Task: estimate the HSE06-D3(BJ)//r2SCAN+rVV10 result for the reaction SiH3CH3(g) → SiH2CH3* + H* (dissociative adsorption) at the two atoms of one dimer (bare Si and bare Si) on clean Si(001)-(2×1) surface with one P substituted just below the reaction site (2.36 nm² cell) (remark: not checked against measurements; its electronic state is in doubt).
Answer: adsorption energy before reaction (negative if bound) -0.68 eV and reaction energy (from the separated reactants to the product) -2.52 eV

Task: estimate the transition-state theory on rev-vdW-DF2//r2SCAN+rVV10 result for the reaction [C2H3O2]* + Ru(tmm)(CO)3 → [C2H3O2]Ru(tmm)(CO)2* + CO (Ru(tmm)(CO)3 = tricarbonyl(trimethylenemethane)ruthenium) at a full inhibitor layer of acetic acid (bound by AcOH → C2H3O2* + ½ H2; 7.4 per nm²), less one molecule per cell, on bare W(110) (1.48 nm² cell, gas at 10 Pa) (remark: not checked against measurements; a lower path may exist; an unconfirmed saddle; with estimated vibrations).
Answer: log10 of the net rate per site in s⁻¹, ignoring competing reactions (150 °C) -27.0, log10 of the net rate per site in s⁻¹, ignoring competing reactions (250 °C) -22.5 and log10 of the net rate per site in s⁻¹, ignoring competing reactions (350 °C) -19.4

Q: What does ωB97M-V/SMD//B3LYP-D4 give for Si–C bond scission by water in the low-k SiOCH cluster model Si(OSiH3)3–CH3 under aqueous conditions (3 further explicit waters, in pure water, associative path) (remark: this method missed its lab check)?
A: The electronic energy of the reactant complex relative to the separated reactants is -24.5 kJ/mol, the electronic energy of the first transition state relative to the separated reactants (Si-O forms and 2 H transfers) is 55.5 kJ/mol, the electronic energy of the second transition state relative to the separated reactants (Si-C breaks and H transfer) is 145.8 kJ/mol and the electronic energy of the product complex relative to the separated reactants is -111.8 kJ/mol.

Q: What does PBE0-D3(BJ) give for the gas-phase reaction Nb(N(CH3)2)5 → NbH(N(CH3)2)4 + CH3NCH2?
A: The magnitude of the transition state's imaginary frequency is 109 cm-1, the C-H distance in the transition state (breaking bond) is 2.041 Å, the Nb-N distance in the transition state (breaking bond) is 2.648 Å and the Nb-H distance in the transition state (forming bond) is 1.809 Å.